Calculated properties

FeNi₂W (P4/mmm), Mn_Fe center, doped with 12.5% manganese
functional: HSE06
density of states within about 0.4 eV of the Fermi level: 0.435 states/eV per atom

Sc₂AuAg₃ (P4mm), Zr_Sc center (next to 9 Ag and 1 Au), sublattice concentration 1/8
functional: PBEsol
density of states within about 0.4 eV of the Fermi level: 0.396 states/eV per atom

Ir₂AuZn₃ (C2/m), In_Zn center (8-fold site), sublattice concentration 1/12
functional: optPBE-vdW
density of states within about 0.4 eV of the Fermi level: 0.253 states/eV per atom

TaTi₂Sn₂Se₁₀ (P3m1), Se_Sn⁰ center (site 2 of 2), 45 atoms/cell
functional: HISS
density of states within about 0.4 eV of the Fermi level: 0.208 states/eV per atom

LaCuO₃ (R3̄c), S_O center, sublattice concentration 1/24
functional: PBEsol
density of states within about 0.4 eV of the Fermi level: 0.276 states/eV per atom

Ti3Se5 (P-1), neutral Ti vacancy (site 4 of 4), 32-atom cell
functional: r2SCAN+SOC
density of states within about 0.4 eV of the Fermi level: 0.491 states/eV per atom

BaMgCuAs2 (I-4m2)
functional: BLYP
density of states within about 0.4 eV of the Fermi level: 0.482 states/eV per atom

fluorite-type CoSi₂ (Fm3̄m), As_Co center, sublattice concentration 1/8
functional: HSE06
density of states within about 0.4 eV of the Fermi level: 0.157 states/eV per atom

CaFeNiSi₂ (I4̄m2), Si_Fe⁰ center, 45 atoms/cell
functional: r2SCAN+rVV10
density of states within about 0.4 eV of the Fermi level: 0.487 states/eV per atom

Pd2SnSe3 (P-3), neutral Se vacancy, 36-atom cell
functional: r2SCAN
density of states within about 0.4 eV of the Fermi level: 0.433 states/eV per atom

Co₃Cu (P6̄m2)
functional: LDA (VWN)
density of states within about 0.4 eV of the Fermi level: 1.056 states/eV per atom
spin polarisation near the Fermi level: -42.61 %
largest spin moment on one atom: 1.580 μB

Ni₃GeS₄ (I4̄2m)
functional: LDA
density of states within about 0.4 eV of the Fermi level: 0.742 states/eV per atom

MgPtAs (F4̄3m), Mg_Pt⁰ center, 48 atoms/cell
functional: HSE06
density of states within about 0.4 eV of the Fermi level: 0.355 states/eV per atom

Y₂Pd₆P₃ (P31m), As_P center, sublattice concentration 1/9
functional: PBEsol
density of states within about 0.4 eV of the Fermi level: 0.418 states/eV per atom

Nb₂Mo₆CN₇ (P3m1), Bi_Mo center (site 2 of 6), doped with 4.17% bismuth
functional: HSE06
remark: doubtful: the cells may differ in a second way, such as a distortion that only some of them made, so their differences needn't come from the stated change
density of states within about 0.4 eV of the Fermi level: 0.218 states/eV per atom

Y₃Zr₂N₄ (P3̄m1), Zr_Y⁰ center (6-fold site), 36 atoms/cell
functional: PBEsol
density of states within about 0.4 eV of the Fermi level: 0.387 states/eV per atom

Pt₂NiAl₃ (R3m), Ga_Al center (site 2 of 3), doped with 16.7% gallium
functional: r2SCAN
density of states within about 0.4 eV of the Fermi level: 0.465 states/eV per atom

ThOs2 (Fd-3m), Y substituting for Th, 12.5% Y
functional: HSE06
density of states within about 0.4 eV of the Fermi level: 0.641 states/eV per atom

TiRh2Pd (P4/mmm)
functional: GAM
density of states within about 0.4 eV of the Fermi level: 0.964 states/eV per atom

La₅Zn₂Sn (I4/mcm), In_Zn center, sublattice concentration 1/8
functional: WC
density of states within about 0.4 eV of the Fermi level: 1.275 states/eV per atom

ordered Ta₀.₇₅Nb₀.₂₅Ni₄Al (P4̄3m)
functional: r2SCAN
density of states within about 0.4 eV of the Fermi level: 0.775 states/eV per atom

L12 Pt3In (Pm-3m), Ag substituting for Pt, 1 in 24
functional: PBEsol
density of states within about 0.4 eV of the Fermi level: 0.663 states/eV per atom

LuCu₂Si₂ (I4/mmm)
functional: r2SCAN
density of states within about 0.4 eV of the Fermi level: 0.203 states/eV per atom

LaNiIn (P31m), Co substituting for Ni (6-fold site), 1 in 9
functional: r2SCAN
density of states within about 0.4 eV of the Fermi level: 0.741 states/eV per atom

SrAuP (Immm)
functional: GAM
remark: doubtful
density of states within about 0.4 eV of the Fermi level: 0.123 states/eV per atom

In3Ga3N4As2 (P3m1)
functional: r2SCAN
density of states within about 0.4 eV of the Fermi level: 0.120 states/eV per atom

Hf₈C₄N₃ (C2/m), V_Hf⁰ center (next to 2 C and 3 N), 30 atoms/cell
functional: v2-sregTM
density of states within about 0.4 eV of the Fermi level: 0.222 states/eV per atom

CaGe₂ (P3̄m1), Hf_Ca center (7-fold site), sublattice concentration 1/12
functional: PBEsol
density of states within about 0.4 eV of the Fermi level: 0.296 states/eV per atom

Ca₃LaTi₄O₁₂ (Pm), F_O center (site 4 of 8), sublattice concentration 1/24
functional: N12
density of states within about 0.4 eV of the Fermi level: 0.304 states/eV per atom

AgSbS3 (C2/m)
functional: r2SCAN
density of states within about 0.4 eV of the Fermi level: 0.394 states/eV per atom

Sr₄AuZn₃ (Pmm2)
functional: HSE12s
density of states within about 0.4 eV of the Fermi level: 0.692 states/eV per atom

Sc6Ru5Sn (C2/m), W substituting for Sc (9-fold site), 1 in 12
functional: HISS
density of states within about 0.4 eV of the Fermi level: 0.254 states/eV per atom